α-cristobalite SiO₂(101) with 4.9 F per nm² and adsorbed WF₆ (coverage 0.61 × 10¹⁴ cm⁻², molecular state) was studied in HSE06-D3//r2SCAN+rVV10 (remark: not checked against measurements), where its adsorption energy (negative if bound) equals -0.34 eV.